Computed values

Rb4Hf2ZrSn2O12 (space group P-3m1) by DFT (r2SCAN) → E_form -2.60 eV atom⁻¹
W2O3(PO4)2 (space group P42/m) by r²SCAN+rVV10 → E_form -2.31 eV atom⁻¹
BaAu2SnSe4 (space group I222) by DFT (r2SCAN) → E_form -0.83 eV atom⁻¹
Hf4Zr7TaN12 (space group C2/m) by DFT (r2SCAN) → E_form -1.84 eV atom⁻¹
Cu3In2 (space group P-3m1) by DFT (r2SCAN) → E_form 0.00 eV atom⁻¹
CuCd26Se26Br (space group F-43m) by DFT (r2SCAN) → E_form -0.74 eV atom⁻¹
SrSnNb4O12 (space group P-1) by DFT (r2SCAN) → E_form -2.83 eV atom⁻¹
Y2Zr6N9 (space group P-31m) by DFT (r2SCAN) → E_form -1.89 eV atom⁻¹